First-principles data

We ran PBEsol on β-tridymite SiO2 (space group P63/mmc) (+2.4% shear strain between [1-100] and [0001]) and found that its theoretical E_g is 5.42 eV. In the lab, unstrained SiO2 (amorphous, fused silica) shows a band gap of 9.0 eV (298 K).
When monoclinic Ba2Au2Zn (space group C2/m) is calculated with HSE06, the theoretical E_g is 0.00 eV.
When orthorhombic MoNbS4 (space group Pmmn) is calculated with HISS, the theoretical E_g is 0.00 eV.
When orthorhombic Au3Sn (space group Pmmn) is calculated with BLYP, the theoretical E_g is 0.00 eV.
We ran LDA on trigonal Ti2SiMoC4 (space group P3m1) and found that its theoretical E_g is 0.00 eV.
When In4Ga2Te3Se3 (space group P3m1) (-1.2% biaxial strain in the (0001) plane) is calculated with r²SCAN+D3(BJ), the theoretical E_g is 0.91 eV.
We ran LDA on monoclinic C18H10S2 (space group P2_1/c) and found that its theoretical E_g is 2.00 eV.
When AuAgGe4P4 (space group P2/c) is calculated with N12-SX, the theoretical E_g is 0.00 eV.